Simulation summary

cubic boron arsenide in F-43m, point defect Ba(B) / DD-RSH-CAM / distance between Ba and its nearest neighbor As in the +1 charge state: 2.57 angstrom / off-center distance of the Ba dopant, charge state +1: 0.94 angstrom / distance between Ba and its nearest neighbor As in the 0 charge state: 2.62 angstrom / off-center distance of the Ba dopant, charge state 0: 0.94 angstrom / distance between Ba and its nearest neighbor As in the -1 charge state: 2.68 angstrom / off-center distance of the Ba dopant, charge state -1: 0.93 angstrom